Task: estimate the DFT (r2SCAN) result for the Ge_Al defect in AlAsGaSb (R3m) (1/7 substitution).
Answer: lattice parameter a 4.202 Å, c lattice constant 20.48 Å, average distance from the impurity site to the 4 nearest atoms 2.645 Å and lattice volume change on a per-atom basis 0.920 %